We ran PBE on a (100)-oriented slab of GaAl2As3 (approximately 10 Å thick, {110} in cubic notation, with antimony replacing the outermost arsenic) and found that its IP is 4.6 eV.
When GeSiO4 in P21/c is calculated with HSE06@PBE, the calculated VBM–CBM gap is 4.6 eV.
We ran PBE+D4 on the (110) facet of rock salt InN (film thickness 16.5 Å) (remark: doubtful: it includes the strain energy of another functional's geometry) and found that its specific surface energy is 1.9 J m-2.
When the (110) facet of thortveitite-type Y2Si2O7 (film thickness 5.4 Å) is calculated with PBE, the calculated VBM–CBM gap is 3.7 eV.
When As substituting for C (site 2 of 5) in SnSi4C5 in R3m (1 in 15) is calculated with PBE, the a-axis lattice constant is 3.242 Å, the c is 40.06 Å, the average distance from the impurity site to the 4 nearest atoms is 2.284 Å and the volume change per atom is 4.713 %.
We ran PET-OMat-S (machine-learned potential) on Ta on the Sc site (Ta(Sc)) in hexagonal ScCd3 in P63/mmc (substitution level 1/6) and found that its substitutional energy is 2.5 eV.
We ran PBEsol on Ga2PAs in P2 and found that its a-axis lattice constant is 7.845 Å, its b-axis lattice constant is 5.544 Å and its c is 8.769 Å.
We ran PBE on the (110) facet of thortveitite-type Cd2V2O7 (film thickness 5.5 Å) and found that its E_vac − E_CBM is 4.7 eV.
When tetragonal La2BiGaBr3 in P4/mmm is calculated with r2SCAN, the formation energy is -1.2 eV/atom.
We ran rev-vdW-DF2 on a 2D sheet of 1T-VTe2 in P-3m1 (number of layers: 1) and found that its formation energy is -0.2 eV/atom.
When the (001) facet of orthorhombic MgCuAl2 in Cmcm (film thickness 3.6 Å) is calculated with PBE+D3(BJ), the work function φ is 4.1 eV.
When the (100) facet of cotunnite-type BaH2 (film thickness 13.3 Å) is calculated with WC (remark: doubtful: it includes the strain energy of another functional's geometry), the specific surface energy is 0.4 J m-2.
We ran PET-OMat-S+D3(BJ) (machine-learned potential) on a 2D sheet of monoclinic Hf3S5Se in Cm (2-layer slab) and found that its cleavage energy E_cl is 0.4 J m-2.
When MgZnGe2O6 in Cm is calculated with SevenNet-0 (machine-learned potential), the VRH shear modulus G is 55.71 GPa, the Hill-averaged Young's modulus is 143.2 GPa, the Γ-point frequency of the computational cell's topmost phonon branch is 805.9 1/cm and the energy relative to the composition-weighted average of MgGeO3 and ZnGeO3 in their C2/m forms is 0.139 meV/atom.
We ran r2SCAN on the (0001) facet of rhombohedral Mn3Fe4 in R-3m (film thickness 5.6 Å) (remark: doubtful: it includes the strain energy of another functional's geometry) and found that its specific surface energy is 3.2 J m-2.
When the (110) surface of ZnTe in F-43m (4.4 Å film) is calculated with MACE-MPA-0+D3(BJ) (machine-learned potential), the specific surface energy is 0.4 J m-2. In experiments on it, the surface energy is 0.56 J/m² ((110) face, fracture energy, fracture experiments).
We ran rev-vdW-DF2 on Ag on the Cu site (Ag(Cu)) in tetragonal CuCo2S4 in I41/amd (substitution level 1/4) and found that its mean density of states in a window of roughly ±0.4 eV centred on E_F is 0.462 states/eV per atom.
When a neutral Sn monovacancy (V(Sn)) in rhombohedral ordered Sn0.25Si0.75 in R3m (Sn-rich limit, 28-atom supercell) is calculated with PET-OMat-S (machine-learned potential), the formation enthalpy is 2.2 eV.
When Cu on the Mg site (Cu(Mg)) in orthorhombic MgF2 in Imma (substitution level 1/8) is calculated with PBE, the substitutional energy is 6.3 eV.
When rhombohedral AlCu in R-3m is calculated with LDA, the mean density of states in a window of roughly ±0.2 eV centred on E_F is 0.308 states/eV per atom and the average band velocity magnitude at E_F is 9.692 10⁵ m/s.
We ran r2SCAN on the (010) facet of orthorhombic Ta2NbCN2 in Amm2 (film thickness 18.3 Å) and found that its mean density of states in a window of roughly ±0.2 eV centred on E_F is 0.324 states/eV per atom.
When monoclinic ordered In0.75Ga0.25Se in Pm is calculated with revPBE+D3(BJ), the effective mass of electrons is 0.08 mₑ.
When a 2D sheet of orthorhombic MoSeTe in Pmn21 (2-layer slab) is calculated with rVV10 (remark: doubtful: the gap is so narrow that the bands may be crossed or inverted), the calculated smallest valence-to-conduction band gap at the same k-point is 0.084 eV.
When orthorhombic YScIn4Al2N8 in Fmm2 is calculated with PBEsol (remark: doubtful: it includes the strain energy of another functional's geometry), the energy relative to the composition-weighted average of ScIn2AlN4 and YIn2AlN4 in their Pmm2 forms is 2.168 meV/atom.